tetragonal In3Ti4Zn in P4/mmm, no. 123 was studied in DFT (r2SCAN), where its modulus of rigidity equals 66 GPa and its tensile modulus equals 163 GPa.
rhombohedral Al6PtSi4Tb2 in R-3m, no. 166 was studied in DFT (r2SCAN), where its modulus of rigidity equals 55 GPa and its tensile modulus equals 137 GPa.
hexagonal Hg3Li in P63/mmc, no. 194 was studied in DFT (r2SCAN), where its modulus of rigidity equals 9 GPa and its tensile modulus equals 23 GPa.
monoclinic InMg2N4Sb in Pc, no. 7 was studied in DFT (r2SCAN), where its modulus of rigidity equals 64 GPa and its tensile modulus equals 164 GPa.
Within r2SCAN+rVV10, trigonal LiTe6Zr3 in P-31m, no. 162 is found to have a modulus of rigidity of 24 GPa and a tensile modulus of 59 GPa.
Within r2SCAN+rVV10, Ag2CdSiTe3S in Cm is found to have a modulus of rigidity of 14 GPa and a tensile modulus of 39 GPa.
cubic MnSe4Zn3 in P-43m, no. 215 was studied in r2SCAN+rVV10, where its modulus of rigidity equals 24 GPa and its tensile modulus equals 65 GPa.
Within r2SCAN+rVV10, B4 magnesium sulphide is found to have a modulus of rigidity of 20 GPa and a tensile modulus of 55 GPa.
Within DFT (r2SCAN), monoclinic tungsten diarsenide in C2/m, no. 12 is found to have a modulus of rigidity of 95 GPa and a tensile modulus of 238 GPa.
Within DFT (r2SCAN), Pd6Ag3Sb in C2/m is found to have a modulus of rigidity of 39 GPa and a tensile modulus of 109 GPa.
tetragonal PZT 50/50 in P4mm, no. 99 was studied in DFT (r2SCAN), where its modulus of rigidity equals 47 GPa and its tensile modulus equals 123 GPa. Experimentally, PbZr0.5Ti0.5O3 (alloy) has a shear modulus of 30 GPa (ceramic, sample possibly porous).
trigonal barium zincate in P3121, no. 152 was studied in r2SCAN+rVV10, where its modulus of rigidity equals 36 GPa and its tensile modulus equals 97 GPa.
Within r2SCAN+rVV10, orthorhombic Ba2KO in Cmme, no. 67 is found to have a modulus of rigidity of 3 GPa and a tensile modulus of 9 GPa.
ilmenite-type MnO3Zn was studied in r2SCAN+U, where its modulus of rigidity equals 63 GPa and its tensile modulus equals 171 GPa.
tetragonal Cu5SiZn2 in I4/mmm, no. 139 was studied in DFT (r2SCAN), where its modulus of rigidity equals 42 GPa and its tensile modulus equals 116 GPa.
Within DFT (r2SCAN), tetragonal manganese distannide in I4/mcm, no. 140 is found to have a modulus of rigidity of 42 GPa and a tensile modulus of 101 GPa.
Within r2SCAN+rVV10, trigonal HfTe2Tl in P-3m1, no. 164 is found to have a modulus of rigidity of 22 GPa and a tensile modulus of 57 GPa.
Within r2SCAN+U, monoclinic Ag2CoCuO4 in P2/m, no. 10 is found to have a modulus of rigidity of 49 GPa and a tensile modulus of 135 GPa.
Within DFT (r2SCAN), triclinic Ca4Ge4O20Ti3Zr in P-1, no. 2 is found to have a modulus of rigidity of 62 GPa and a tensile modulus of 158 GPa.
Within DFT (r2SCAN), orthorhombic Ge4ScTi in Amm2, no. 38 is found to have a modulus of rigidity of 71 GPa and a tensile modulus of 171 GPa.
Within DFT (r2SCAN), trigonal Lu3Sb2Se in P-3m1, no. 164 is found to have a modulus of rigidity of 46 GPa and a tensile modulus of 114 GPa.
monoclinic MoO4W in P21/c, no. 14 was studied in r2SCAN+U, where its modulus of rigidity equals 99 GPa and its tensile modulus equals 259 GPa.
Within DFT (PBEsol), cubic Mn3NZn in Pm-3m, no. 221 is found to have a modulus of rigidity of 117 GPa and a tensile modulus of 291 GPa.
orthorhombic AsScTe in Pnma, no. 62 was studied in DFT (r2SCAN), where its modulus of rigidity equals 47 GPa and its tensile modulus equals 117 GPa.